Calculated properties

With B2GP-PLYP-D3(BJ)//ωB97X-D3(BJ), we obtain for gaseous RhCp(CO) (name: carbonyl(cyclopentadienyl)rhodium) (remark: not checked against measurements; a ground state's spin is unsure) an ionisation energy (vertical) of 7.02 eV, an IE_ad of 6.89 eV, an electron affinity at the fixed neutral geometry of 1.33 eV and an EA_ad of 1.64 eV.